First-principles data

monoclinic RbCoS2O8 (C2/m) by PBE+U -> volume 15.9 Å³ per atom
ZnCoF4 (Cmmm) by PET-OMat-S (machine-learned potential) -> lowest optical phonon at the zone centre (negative if imaginary) 49.07 cm⁻¹
monoclinic BaSrTi2O6 (BST 50/50) (Cm), -2% biaxial strain parallel to (001) by PBEsol (remark: without LO-TO splitting) -> highest zone-center phonon 767 cm⁻¹
trigonal BaNi2Si2O8 (P-3m1) by PBE+U -> magnetic moment 0.00 μB per atom
CdInAlS4, sheet by SevenNet-0 (machine-learned potential) -> formation energy -0.70 eV per atom
tetragonal RuNiGaAl (P4mm), (001) biaxial strain, ε_∥ = -3%, ε_⊥ = 0 by PET-OMAD-S (machine-learned potential) -> energy relative to the unstrained cell 31.20 meV/atom, mean in-plane stress, positive in tension -14.24 GPa
monoclinic ordered Hf0.5Ti0.5O2 (Cm), -1% axial strain in the [010] direction by PBE (remark: doubtful) -> electron effective mass 4.09 electron masses
tetragonal TaRuCN (P4/mmm) by r²SCAN+rVV10 -> density of states within about 0.2 eV of the Fermi level 0.657 states/eV per atom, mean Fermi velocity 3.891 10⁵ m/s
α-mercury(I) molybdate by r²SCAN+rVV10 -> calculated smallest direct gap 1.939 eV
GeSi2O6 (C222) by PBE -> calculated band gap 4.68 eV
CrMnP2 (Pnnm) by PBEsol -> volume 11.8 Å³ per atom
orthorhombic ordered Zr0.5Ti0.5Si (Pmmn) by r2SCAN -> density of states within about 0.2 eV of the Fermi level 0.394 states/eV per atom